Calculated properties

loss of one H from SiH3OC(CH3)(CHC(CH3)(O))* to form SiH2OC(CH3)(CHC(CH3)(O))* and H* on mixed Co/Si-terminated CoSi(100) / harmonic transition-state theory on rev-vdW-DF2 (remark: this method missed its lab check on barriers; it probably has a faster way to split) / base-10 logarithm of the per-site reverse rate constant in s⁻¹ at 300 °C and unit coverages: 8.4 / log10 of the reactive uptake coefficient per gas-surface collision at T = 300 °C: 0.0
TiO2 (space group P42/mnm), slip by [10-1] on (101), between atomic planes 0.76 Å apart / LDA on r²SCAN geometries (remark: not checked against measurements; the crystal is soft or unstable, so it depends on the cell's height) / unstable stacking-fault energy, also relaxed sideways: 2198 mJ/m²
V adatom on the Al termination of DO22 Al3V(101), non-reconstructed surface, lowest-γ termination / r²SCAN (remark: this method missed its lab check on pure metals' adatoms; its lowest form is V on Al's site plus Al adatom; a lower path may exist; uses lower magnetic states in which it wasn't relaxed; this ideal face wouldn't be stable in equilibrium) / migration energy perpendicular to [010]: 2.37 eV / effective diffusion barrier across [010], formation energy plus migration barrier, stoichiometric crystal at 300 °C: 2.62 eV / transition-state energy relative to the unreconstructed defect for migration perpendicular to [010]: 1.87 eV
Mo adatom on a pseudomorphic monolayer of Ta on Mo(110) / transition-state theory on RPBE with r²SCAN+rVV10's prefactor (remark: not checked against measurements; the added element's arrangement is assumed) / hopping rate per path in the easiest direction at 25 °C: 19000 s⁻¹ / hopping rate per path in the easiest direction at 100 °C: 800000 s⁻¹ / hopping rate per path in the easiest direction at 250 °C: 5.7e+07 s⁻¹ / hopping rate per path in the easiest direction at 400 °C: 6.1e+08 s⁻¹
HCl adsorbed on bare rutile-phase SnO2(110), coverage 0.78 per nm², reacted: split into Cl (on Sn) and H (on O), 1 Cl-H bond opened / r²SCAN+rVV10 / d_min(Cl_ads-Sn_surf): 2.40 Å / d_min(H_ads-O_surf): 0.98 Å / d_min(H···Cl) for O-H···Cl hydrogen bonds donated by the surface: 2.35 Å
tetragonal barium titanate (space group P4mm, No. 99), W at the Ba position / HSE06 (remark: the perfect host is probably unstable at 0 K; a charge may not be stable) / no-phonon line energy for hole trapping by the defect in charge state +3: 2.34 eV / Franck–Condon shift for hole capture at charge +3: 0.84 eV / mean phonon energy E_ph for capture of a hole by the +3 charge state: 77 meV / classical activation energy for non-radiative capture of a hole by the defect with charge +3: 0.66 eV / luminescence peak if a centre of charge +3 captures a hole radiatively: 1.50 eV / spectral width of the emission at T = 300 K (h⁺ capture, initial q = +3): 0.63 eV
indium gallium zinc oxide (ZnInGaO4) (space group R3m, No. 160), vanadium at the Zn position / r²SCAN / Q_Bader(V), q = +3: 2.30 e / Q_Bader(V), q = +2: 2.14 e / Q_Bader(V), q = +1: 1.89 e
gaseous W(OH)3, name: trihydroxotungsten / PBE0-D3(BJ)//ωB97X-D3(BJ) (remark: not checked against measurements) / vertical detachment energy (VDE) of the anion: 0.91 eV